{"formula": "interphase-boundary diffusion of Si along coincidence-matched W(110)/N-terminated TiN(111)", "case": "matched at 14:13 surface cells, rotated by 0.8°, TiN strained by 0.8% and -2.2%", "xc": "RPBE", "remark": "the same calculation in r2SCAN missed its lab check; an idealized interface", "activation energy for migration of the Si–vacancy pair on W sites along [1̄11] [eV]": 2.67, "activation energy for migration of the Si–vacancy pair on W sites along [11̄2] [eV]": 2.67}